Within r2SCAN on r2SCAN+rVV10 geometries, a Ru atom (in a molecule with no bond to the surface; bonded to 10 C) of intact adsorbed RuCp2 on a-InGaZnO₄ (6.9 OH/nm²) (coverage 0.86 per nm²) (remark: one small patch, and a learned potential made the glass; the surface is metastable, as it has a lower form) is found to have a ground-state QTAIM charge of Ru of 0.57 e, a Bader charge of Ru with the core hole (hole charge included) of 0.36 e and an adsorbate Bader electron gain in the core-hole state (overstates charge transfer) of 0.08.